Simulation summary

crystal & symmetry & system & functional & cell volume per atom [Å³ per atom] \\
\hline
Co2 Fe1 Ni1 & #119 & -0.8% biaxial strain parallel to (001) & DFT (PBEsol) & 10 \\
WSbBi & I4/mmm & +1.6% uniaxial strain along [001] & rev-vdW-DF2 & 26 \\
Al4 As5 Bi1 In2 & #156 & - & HSE06 hybrid DFT & 26 \\
B4 N2 P1 Sb1 & #8 & -3% biaxial strain parallel to (100) & GFN1-xTB (tight binding) & 10 \\
Co1 Mo4 Ta1 & #65 & - & r2SCAN meta-GGA & 15 \\
Ge1 N4 Y2 Zn1 & #121 & - & B1WC & 14 \\
ordered Zr$_{1.5}$Ti$_{1.5}$Ga & #187 & - & r2SCAN meta-GGA & 19 \\
Cu2HgSiS4 & Pmn21 & - & SOGGA & 19 \\